DFT-r2SCAN predicts that a V_In center in indium gallium zinc oxide (InGaZnO4) (P2/m) (Ga and Zn ordered in rows, charge -3, on the In site with 6 O at 2.15 to 2.21 Å, atom: Zn with 5 O at 1.88 to 2.39 Å, 3.5 Å from the defect) has a net Bader charge on Zn in the ground state of 1.32 e and a Δq_Bader(Zn) relative to the pristine bulk of -0.01 e.

rev-vdW-DF2//r2SCAN+rVV10 gives the etch step (*Si)2(*SiF)SiF + HF(g) → (*Si)2SiF2 + *SiHF (HF breaking the Si-Si dimer bond; doped with As; As in place of a subsurface Si, two bonds from the site) on dimerized Si(100)-(2×1) with one terminal Si-F bond per dimer atom (1.18 nm² slab model) (remark: not checked against measurements; a state is metallic, and so sensitive to the k-mesh; for very heavy doping, and the dopant's effect is uncertain by about 0.1 eV) an energy of the product state with respect to the non-interacting reactants of -1.34 eV.

DFT (LDA) predicts that silicon-alloyed rutile TiO2 containing 1 Si in place of Ti per 8 formula units ((110) epilayer, in-plane biaxial strain -2%, space group C2/m, rutile prototype axes a ≤ b, monodomain, strain clamped, T = 0 K) (remark: the same calculation in r2SCAN+rVV10 missed its lab check; for one orientation of the dopants; undoped rutile TiO2 comes out much too soft) has a through-thickness large-signal dielectric constant κ for a ±1 MV/cm field swing of 59.5, an out-of-plane ΔP at 1 MV/cm of 5.18 μC/cm2 and an out-of-plane W_st at 1 MV/cm of 2.60 J/cm³.

TASK on r2SCAN geometries predicts that R3m InGaZnO4 with Hf substituted for 6.25% of the In atoms (7.7×10²⁰ cm⁻³) (crystal with Ga and Zn in separate layers, periodic array of neutral dopants, at the undoped r2SCAN lattice, site symmetry 3m, no spin-orbit coupling) (remark: the same calculation in HSE06 missed its lab check; another form is close in energy, and other methods may prefer it) has a computed doped-minus-undoped band gap difference using the host-like band edges of -0.005 eV.

DFT-PBEsol predicts that Pca2₁ Hf0.5Zr0.5O2 with 12.5% Sc on cation sites, compensated by vacancies on 3.12% of O sites ((001) film, 0% biaxial strain, Hf14Zr14Sc4O62 SQS cell, single domain, axis 1 = long axis, axis 3 ∥ P (fluorite reference)) (remark: not checked against measurements) has a C11 of 326 GPa, a C22 of 378 GPa, a C33 of 390 GPa, a C23 of 130 GPa, a C13 of 109 GPa and a C12 of 138 GPa.

DFT-r2SCAN predicts that a C_i center in α-germanium (at the measured lattice, charge +1, C2v symmetry, atom: the defect's C, with 3 Ge as neighbours) has a largest principal self-force constant with all other atoms frozen of 22.5 eV/Å², a second-largest eigenvalue of the single-atom Hessian (all other atoms frozen) of 21.6 eV/Å² and a lowest eigenvalue of the single-atom Hessian (all other atoms frozen) of 2.51 eV/Å².

DFT-r2SCAN predicts that an H atom (neighbours In at 1.82 Å (which has 4 O), In at 1.87 Å (5 O), Zn at 2.20 Å (4 O); nearest O at 2.36 and 2.46 Å) at interstitial H (charge -1; as H on metal; nearest metals In at 1.8 Å, In at 1.9 Å, Zn at 2.2 Å, Zn at 2.9 Å and Zn at 3.2 Å) in a-InGaZnO (In:Ga:Zn = 1:1:2) (remark: such values missed their lab check, which had only other elements; a learned potential made the glass; usually not the lowest form at this charge; includes a lasting rearrangement of the glass) has a ²H quadrupolar coupling constant (C_Q) of 0.070 MHz and an electric field gradient asymmetry parameter of 0.35.

RPBE predicts that the jump of one solute Hf atom into a neighboring Nb vacancy in columbium (Nb) (Im-3m) (migration path of 2.86 Å, initial-to-final site vector (0.5, 0.5, 0.5) in crystal coordinates) (remark: not checked against measurements) has a migration energy E_m of 0.45 eV.

binary-encounter-Bethe (BEB) theory on Hartree-Fock orbitals with an ωB97M-V threshold predicts that gaseous PdH (name: palladium monohydride) (remark: not checked against measurements; Hartree-Fock's electronic state may differ from DFT's) has a total EI cross section (70 eV) of 6.22 Å², a total EI cross section (100 eV) of 6.12 Å², a total EI cross section (200 eV) of 5.07 Å², a total EI cross section (500 eV) of 3.12 Å² and a total EI cross section (1000 eV) of 1.94 Å².

ωB97M-V//ωB97X-D3(BJ) predicts that loss of CO⁺ from gaseous TaCl5(CO)⁺ to leave neutral TaCl5 (remark: not checked against measurements) has a dissociation energy D_0 of 4.51 eV.

DFT-HSE06 gives an O vacancy in the near-interface region of SiO2 on polar-face GaN (1.8 Å into the amorphous SiO2 from interface 2, the N face, (000-1), of GaN against SiO2, at a site bonded to 1 Ga + 1 Si) (remark: one site in one model; shallow levels aren't counted; the defect moves or rebonds away from this site) a lowest-energy charge state with the Fermi level at the GaN valence band edge of 2 e and a stable charge state at the CBM of GaN of 0.00 e.

RPBE ΔSCF on r2SCAN+rVV10 geometries gives a surface Mo atom (bonded to H, 2 O and 10 Mo; 1.1 Å below the adsorbate-free surface's top heavy atom) beside adsorbed atomic H on 0.5 ML O(3-fold hollow)/Mo(110)-(2×1) (coverage = 0.89/nm2) a binding energy of the Mo 3d5/2 photoemission line (zero at the Fermi level, calibrated using one measured line) of 228.27 eV and a Mo 3d5/2 core-level shift with respect to the substrate line of 0.37 eV.

LAK on r2SCAN geometries predicts that an O atom (bonded to 1 In and 3 Zn; 3.50 Å from the defect) at an O vacancy (charge 0; the missing O was bonded to 1 In and 3 Zn; nearest metals Zn at 1.7 Å, In at 1.9 Å, Zn at 2.1 Å, Zn at 2.4 Å and Zn at 3.2 Å) in a-In-Zn-O (cation ratio In:Zn = 1:3) (remark: such values missed their lab check; a learned potential made the glass; it may ionize in a larger cell) has an electric quadrupole coupling constant C_Q of the O-17 nucleus of 3.27 MHz.

DFT-r2SCAN predicts that a-In-Ga-Zn-O (In:Ga:Zn = 2:1:2) containing an F_i defect (Fermi energy at E_C, chemical potential set by ½F2) (remark: a learned potential made the glass; not checked against measurements) has a standard deviation of the formation energy over sites, charge state -1 of 0.20 eV.

DFT-r2SCAN predicts that an O atom (bonded to 4 In; 3.15 Å from the defect) at an O vacancy (charge 0; the missing O was bonded to 4 In; nearest metals In at 2.1 Å, In at 2.2 Å, In at 2.6 Å, In at 2.7 Å and Zn at 3.3 Å) in a-In-Zn-O (cation ratio In:Zn = 5:1) (remark: such values missed their lab check; a learned potential made the glass; the structure isn't a minimum in HSE06) has an electric quadrupole coupling constant C_Q of the O-17 nucleus of 2.54 MHz and an electric field gradient asymmetry parameter of 0.70.

PBEsol on HSE06 geometries gives a Co_Ga center in wurtzite gallium mononitride (P6_3mc) (net charge 0, S = 2 spin state, roughly Cs-symmetric) (remark: not a gapped ground state in this method) a total spin population on the Co atoms of 2.74 electrons, a total spin population on the Ga atoms of 0.15 electrons and a total spin population on the N atoms of 1.11 electrons.

ωB97M-V/C-PCM//B3LYP-D4 gives the aqueous cleavage of the Ga-Sb bond of Ga(OH)2(H2O)-SbH2 (a cluster model of GaSb) by acid hydrolysis with H3O⁺ (3 further explicit waters, etchant at 1 mol/L, hydrolysis) (remark: this method missed its lab check; includes the metal's uptake of water; the metal may hold too few waters) a relative Gibbs energy of the pre-reactive complex (25 °C, separated reactants as zero) of -21.4 kJ mol⁻¹, a Gibbs energy of the first transition state relative to the separated reactants (3 H transfers, 25 °C) of 94.3 kJ/mol, a G_INT − ΣG(isolated reactants) at 25 °C for the intact-bond intermediate with nothing new on the metal apart from water of 54.2 kJ mol⁻¹, a Gibbs energy of the second transition state relative to the separated reactants (Ga-O forms and Ga-Sb breaks, 25 °C) of 59.0 kJ/mol and a relative free energy of the product complex (PC) at 25 °C, with the sum of the isolated reactants set to zero of 23.7 kJ mol⁻¹.

LAK on r2SCAN geometries predicts that an In atom (neighbours O at 2.10, 2.20, 2.21, 2.27, 2.31 and 2.54 Å; nearest metal Ga at 3.05 Å; 4.62 Å from the defect) at an O vacancy (charge +1; the missing O was bonded to 2 In and 2 Zn; nearest metals In at 2.0 Å, Zn at 2.2 Å, Zn at 2.6 Å, In at 3.2 Å and In at 3.5 Å) in a-InGaZnO (In:Ga:Zn = 4:2:3) (remark: a learned potential made the glass; it may ionize in a larger cell; this form is never the stable one in HSE06) has a spin-up minus spin-down s-electron count in the atomic PAW sphere of 0.009 electrons, a p-orbital spin population in the atom's PAW sphere of -0.001 electrons and a n_d↑ − n_d↓ in the atom's PAW sphere of -0.001 electrons.

LAK gives AuCu3-type lanthanum tristannide (remark: not checked against measurements; the lattice has imaginary phonons at 295 K in one or more functionals) a ρ₀λ figure of merit in the constant-mean-free-path approximation of 9.40 ×10⁻¹⁶ Ω m².

DFT-HSE06 predicts that N on O's site in amorphous In-Ga oxide (In:Ga = 1:5) (at an O site originally bonded to Ga at 1.91 Å, Ga at 2.06 Å, Ga at 2.07 Å, In at 2.33 Å) (remark: a learned potential made the glass; not checked against measurements, and a related check on crystals missed; one site in one model) has an energy change on filling the oxygen vacancy from ½N2 (charge 0 before and -1 after, Fermi level at the conduction band edge, negative if favourable) of -0.72 eV and an energy change on filling the oxygen vacancy from ½N2 (charge +2 before and -1 after, Fermi level at the conduction band edge, negative if favourable) of -1.05 eV.

PBE0-D3(BJ) gives the gas-phase reaction SbH3 + H2O → SbH2(OH) + H2 an absolute wavenumber of the transition state's imaginary normal mode of 1357 cm⁻¹, an O···H separation in the TS structure for the bond undergoing scission of 1.166 angstrom, a Sb···H separation in the TS structure for the bond undergoing scission of 2.132 angstrom, a H-H distance of the forming bond at the TS of 1.080 angstrom and a transition-state Sb-O bond length (bond being formed) of 2.181 angstrom.

ωB97M-V//r2SCAN+rVV10 predicts that O3 on a free-standing MoS2 monolayer (coverage 0.72 per nm², reacted: split into O (on S) and O2 (unbound), 1 O-O bond opened) (remark: not checked against measurements; other products may be lower) has a reactive chemisorption energy, gas-phase reference (negative = exothermic) of -2.48 eV.

rev-vdW-DF2 gives the band of the rock of CH3 bonded to N (mixed with the antisymmetric N-C stretch of CH3 bonded to N; the 2nd highest in wavenumber of 3 such; 10 modes per cell) at the reacting site after the step N-H* + Hf(NMe2)4 → N-Hf(NMe2)3* + HNMe2 on AlN(10-10) with NH2 and H coadsorbed one per site on all first-layer Al and N atoms respectively (A_cell = 0.9 nm²) (remark: the product may have lower forms) an intensity-weighted band centre (harmonic) of 1095 cm⁻¹.

rev-vdW-DF2//r2SCAN+rVV10 predicts that RuCp2 adsorbed on bare α-quartz SiO2(0001), closed by siloxane bridges (coverage 0.70 per nm², intact) (remark: not checked against measurements) has an adsorbate binding energy E_b (more negative = stronger binding) of -0.40 eV.